DFT results

Cr5Rh (space group P4/mmm) / GGA-PBEsol (remark: doubtful) / transverse speed of sound in a polycrystal 3.562 km/s / elastic Debye temperature 520.5 K
V2Cu3Ni3 (space group Pmmm), ε = +3.6% along [010], all other strain components zero / PBEsol+DMFT / largest lasting moment of a d shell in the paramagnet 2.148 μB / largest instantaneous moment of a d shell 2.693 μB